wurtzite LiBr (P63mc) was studied in Meep, on r2SCAN+rVV10 with the gap of HSE06, where its flat-lens zone efficiency η under 365 nm illumination equals 30.7 %.
ilmenite-type TlSbO3 (No. 148) (gap: HSE06, wavelength: 365, pitch: 164, height: 292) was studied in an index that was given by hand (remark: with an index that was given by hand), where its flat-lens zone efficiency η under 365 nm illumination equals 76 %, its film RI at 365 nm equals 2.30 and its thin-film extinction coefficient (k) at λ = 365 nm equals 0.00.
Within Meep, on r2SCAN with the gap of HSE06, Tl2Ti4O9 (No. 12) is found to have a flat-lens zone efficiency η under 365 nm illumination of 85.5 %.
Within Meep, on r2SCAN with the gap of HSE06, ScInO3 (No. 148) is found to have a flat-lens zone efficiency η under 365 nm illumination of 63 %.
Within Meep, on r2SCAN with the gap of HSE06, Ag2Mg2TeO6 (C2/m) is found to have a flat-lens zone efficiency η under 365 nm illumination of 53.6 %.
Within Meep, on r2SCAN+rVV10 with the gap of HSE06, lithium iodide (LiI) (No. 186) is found to have a flat-lens zone efficiency η under 365 nm illumination of 45.7 %.
Within an index that was given by hand, SbSiTe3 (R-3) (gap: HSE06, wavelength: 365, pitch: 164, height: 292) (remark: with an index that was given by hand) is found to have a flat-lens zone efficiency η under 365 nm illumination of 6.4 %, a film RI at 365 nm of 1.00 and a thin-film extinction coefficient (k) at λ = 365 nm of 0.60.
Y2ZnS4 (No. 62) was studied in Meep, on r2SCAN with the gap of HSE06, where its flat-lens zone efficiency η under 365 nm illumination equals 87.3 %.
PbZrO4 (No. 88) (gap: HSE06, wavelength: 365, pitch: 164, height: 292) was studied in an index that was given by hand (remark: with an index that was given by hand), where its flat-lens zone efficiency η under 365 nm illumination equals 66.8 %, its film RI at 365 nm equals 2.81 and its thin-film extinction coefficient (k) at λ = 365 nm equals 0.05.
ferroelectric lithium metatantalate (No. 161) was studied in Meep, on r2SCAN with the gap of HSE06, where its flat-lens zone efficiency η under 365 nm illumination equals 71.8 %.
Within Meep, on r2SCAN with the gap of HSE06, Mg2HgZnS4 (No. 121) is found to have a flat-lens zone efficiency η under 365 nm illumination of 38.3 %.
Within Meep, on r2SCAN+rVV10 with the gap of HSE06, BN (P63/mmc) is found to have a flat-lens zone efficiency η under 365 nm illumination of 49.9 %.
cubic calcium zirconium hexafluoride was studied in Meep, on r2SCAN with the gap of HSE06, where its flat-lens zone efficiency η under 365 nm illumination equals 10.1 %.
Within Meep, on r2SCAN+rVV10 with the gap of HSE06, Pb6WO6(BO3)2 (No. 63) is found to have a flat-lens zone efficiency η under 365 nm illumination of 82.6 %.
Within Meep, on r2SCAN with the gap of HSE06, yttrium digermanate (Y2Ge2O7) (No. 14) is found to have a flat-lens zone efficiency η under 365 nm illumination of 38.2 %.
Within Meep, on r2SCAN with the gap of HSE06, LiCa3Zr3TaO12 (P21) is found to have a flat-lens zone efficiency η under 365 nm illumination of 62.1 %.